[r2SCAN with spin-orbit coupling] sulvanite-type copper tantalum telluride: overall single-axis fraction of the CBM spin texture (r2SCAN) = 33 %, valence-band-edge valley splitting calculated with r²SCAN = 0.000 meV